When SnGe2S4Te2 (space group No. 8) (using the Ti2SnS4Te2 cell parameters) is calculated with HSE06, the N(E) within ~0.2 eV of EF is 0.171 states/eV per atom. We ran HSEsol on CrMnAs2 (space group No. 31) (-0.5% equibiaxial strain in (100)) (remark: doubtful: it relaxed to a cell whose proportions differ from the given one's by over 8%) and found that its net spin moment is 1.74 μB per atom. When CS2 (space group Cmce) (at 1 GPa) is calculated with r2SCAN+D3(BJ), the mean atomic volume is 23.2 Å³ per atom. When L21 GdAg2In is calculated with mBEEF, the net spin moment is 1.82 μB per atom.